Computed values

monoclinic sodium indium chromium sulfide Na₂InCrS₄ (P2/m, monoclinic) was studied in r2SCAN meta-GGA, where its b-axis electron effective mass equals 0.59 m_e, its effective mass of electrons in the [101] direction equals 1.2 m_e and its m_e* at 3° from [10−1] equals 4.9 m_e.
monoclinic MnPtAsO₆ (C2/c, monoclinic) was studied in r2SCAN+U, where its volume scaling exponent of the magnetic moment equals 1.02 and its bulk modulus −V(∂P/∂V) equals 139 GPa.
Within r2SCAN+U, orthorhombic RbFeF₄ (rubidium tetrafluoroferrate(III)) (Pmmn, orthorhombic) is found to have a max. atomic-sphere spin moment m_s of 4.02 μB and an energy of the most stable non-altermagnetic spin configuration with respect to the most stable altermagnetic one of -0.5 meV per magnetic atom.
monoclinic yttrium zirconium fluoride YZr₃F₁₅ (C2/c, monoclinic) was studied in r2SCAN meta-GGA, where its energy separation ΔE to the next valence band equals 0.00 eV.
tetragonal hafnium zinc germanide HfZn₂Ge (P4/mmm, tetragonal) was studied in r2SCAN meta-GGA, where its partial DOS of Hf 5d states at E_F per eV and Hf atom equals 0.65, its partial DOS of Zn 3d states at E_F per eV and Zn atom equals 0.012, its partial DOS of Ge 4s states at E_F per eV and Ge atom equals 0.057 and its partial DOS of Ge 4p states at E_F per eV and Ge atom equals 0.22.
YbPd2Si (Pnma) was studied in r2SCAN meta-GGA, where its theoretical E_g^SOC equals 0.00 eV.
monoclinic rubidium silver protactinium selenide Rb₂Ag₂PaSe₄ (C2/m, monoclinic) was studied in HSE06 hybrid DFT, where its theoretical smallest valence-to-conduction band separation at the same k-point equals 2.00 eV.
Within r2SCAN meta-GGA, Hf4GaC2 (Cmcm) is found to have an average Bader volume of Hf of 14.2 Å^3, an average Bader volume of Ga of 23.7 Å^3 and an average Bader volume of C of 14.7 Å^3.
C8H4O4Sn (C2) was studied in r2SCAN+rVV10, where its elastic stiffness C11 equals 61.8 GPa, its elastic stiffness C12 equals 10.5 GPa, its elastic stiffness C13 equals 12.0 GPa, its elastic stiffness C22 equals 20.5 GPa, its elastic stiffness C23 equals 12.5 GPa and its elastic stiffness C33 equals 18.6 GPa.
Within r2SCAN meta-GGA, monoclinic ZrPdZn₁₁ intermetallic (C2/m, monoclinic) is found to have an average Bader volume of Zr of 16.5 Å^3, an average Bader volume of Pd of 17.7 Å^3 and an average Bader volume of Zn of 14.3 Å^3.
hexagonal hafnium cobalt aluminum germanide Hf₃CoAl₃Ge₂ (P-62m, hexagonal) was studied in r2SCAN meta-GGA, where its elastic stiffness C11 equals 213 GPa, its elastic stiffness C12 equals 104 GPa, its elastic stiffness C13 equals 88.0 GPa, its elastic stiffness C33 equals 241 GPa and its elastic stiffness C44 equals 108 GPa.
orthorhombic zirconium rhodium silicide ZrRhSi (Pnma, orthorhombic) was studied in r2SCAN meta-GGA, where its optical absorption per unit volume of a small spherical particle in water between 400 and 700 nm equals 13 μm²/μm³ and its optical absorption per unit volume of a small spherical particle in water between 700 and 1350 nm equals 4.1 μm²/μm³.
La5RhAg4 (P4/mmm) was studied in r2SCAN meta-GGA, where its mean Bader charge on lanthanum atoms equals 1.31 e, its mean Bader charge on rhodium atoms equals -1.56 e and its mean Bader charge on silver atoms equals -1.25 e.
tetragonal yttrium cobalt iridium silicide Y₂CoIr₃Si₄ (P-4m2, tetragonal) was studied in r2SCAN meta-GGA, where its Co–Si nearest-neighbor distance equals 2.38 Å, its Ir–Si nearest-neighbor distance equals 2.38 Å and its Y–Ir nearest-neighbor distance equals 3.10 Å.
tetragonal BaSr₂In₂ intermetallic (P4/mbm, tetragonal) was studied in r2SCAN meta-GGA, where its magnetization M equals 0.13 μB/atom.
Within r2SCAN meta-GGA, monoclinic zinc beryllium telluride ZnBe₂Te₃ (Cc, monoclinic) is found to have an elastic stiffness C11 of 109 GPa, an elastic stiffness C12 of 32.6 GPa, an elastic stiffness C13 of 25.7 GPa, an elastic stiffness C22 of 110 GPa, an elastic stiffness C23 of 25.6 GPa and an elastic stiffness C33 of 114 GPa.
GdCo2CmO6 (Pmc21) was studied in r2SCAN+U, where its effective hole mass parallel to b equals 4.0 m_e, its hole effective mass along c equals 11 m_e and its hole mass along the a-axis equals 28 m_e.
Within r2SCAN meta-GGA, monoclinic titanium gallium carbide Ti₃GaC (C2/m, monoclinic) is found to have a bare conduction-electron plasma energy E_p of 3.19 eV, a minimum Drude plasma frequency over polarization directions of 1.80 eV, a lowest plasmon frequency of 16.93 eV, a percentage of solar radiation absorbed by an opaque slab of 49 %, a VLT (10 nm film) of 27 % and a width of the photon-energy range with hyperbolic dispersion of 0.00 eV.
Within r2SCAN+rVV10, monoclinic MgAu₂HF₁₁ (P2₁/c, monoclinic) is found to have a mean Bader charge on magnesium atoms of 1.81 e, a mean Bader charge on gold atoms of 1.93 e, a mean Bader charge on hydrogen atoms of 0.76 e and a mean Bader charge on fluorine atoms of -0.59 e.
Within HSE06 hybrid DFT, triclinic BiMnO(AsO₄) (P-1, triclinic) is found to have a maximum magnitude of the atomic-sphere moment μ(Mn) of 4.23 μB.
tetragonal cobalt chromium nitride CoCrN₂ (I-42d, tetragonal) was studied in r2SCAN meta-GGA, where its optical dielectric constant (real part, 633 nm) equals 6.3 and its imaginary part of the dielectric function at 633 nm equals 13.
PtTi3Te6 (R-3) was studied in r2SCAN meta-GGA, where its interband contribution to ε_2 at 3 eV equals 12 and its interband contribution to ε_2 at 5 eV equals 8.3.
monoclinic magnesium aluminum fluoride MgAlF₅ (C2/c, monoclinic) was studied in r2SCAN meta-GGA, where its bulk modulus divided by modulus of rigidity equals 2.10, its longitudinal wave speed c_L equals 7.04 km s⁻¹, its transverse sound velocity equals 3.80 km s⁻¹, its Debye-averaged speed of sound equals 4.24 km s⁻¹, its Debye characteristic temperature equals 568 K and its minimum phonon thermal conductivity equals 1.7 W m⁻¹ K⁻¹.
Within r2SCAN meta-GGA, orthorhombic HfTiCu₂ intermetallic (Pmmn, orthorhombic) is found to have an abs(C_Q) for Ti of 2.29 MHz, a highest Ti NQR frequency of 0.490 MHz, a V_zz(Cu) of 1.44 ×10²¹ V/m², an asymmetry parameter of the electric field gradient at Cu of 0.23, an abs(C_Q) for Cu of 7.65 MHz and a highest Cu NQR frequency of 3.86 MHz.
hexagonal Co₅Ir intermetallic (P-62m, hexagonal) was studied in r2SCAN meta-GGA, where its B_0 equals 245 GPa.
triclinic C₂₂H₁₈CoN₂O₁₀ (P-1, triclinic) was studied in r2SCAN+rVV10, where its volume per atom equals 8.9 Å^3/atom.
Within r2SCAN meta-GGA, Ba2Pd3AgGe4 (P-4m2) is found to have an occupation n_5p per Ba atom of 6.0, a barium 5p band centre (filled states only, Fermi level at zero) of -13.18 eV, an occupation n_4d per Pd atom of 9.3, a palladium 4d band centre (filled states only, Fermi level at zero) of -3.23 eV, an occupation n_4d per Ag atom of 9.7 and a silver 4d band centre (filled states only, Fermi level at zero) of -5.24 eV.
orthorhombic C₃H₇MnNO₆ (Pna2₁, orthorhombic) was studied in r2SCAN+U+rVV10, where its T_N equals 1.1 K, its T_MFA equals 1.8 K, its Curie–Weiss θ equals -2.0 K, its magnon bandwidth equals 0.19 meV, its maximum magnon propagation speed equals 0.12 km s⁻¹ and its smallest spin wave velocity equals 0.05 km s⁻¹.
Ti4Ta4Nb3 (C2/m) was studied in r2SCAN meta-GGA, where its magnetization M equals 0.00 μB/atom.
orthorhombic sodium silver aluminum phosphide Na₂AgAlP₂ (Ibam, orthorhombic) was studied in r2SCAN meta-GGA, where its ΔH_f equals -0.55 eV atom⁻¹.
Within r2SCAN+U, CaLaFeTiO6 (Pc) is found to have a m_e* (DOS) of 3.7 m_e, an effective DOS N_c (T = 300 K) of 1.8e+20 cm⁻³, an energy separation to the next conduction band of the same spin of 0.00 eV, a hole mass of 3.9 m_e, a hole DOS effective mass of 3.4 m_e and a VB effective density of states at 300 K of 1.6e+20 cm⁻³.
hexagonal SrMg₂Cu₉ intermetallic (P6₃/mmc, hexagonal) was studied in r2SCAN meta-GGA, where its smallest copper–copper separation d_min equals 2.45 Å, its Mg–Cu nearest-neighbor distance equals 2.84 Å and its Sr–Cu nearest-neighbor distance equals 2.92 Å.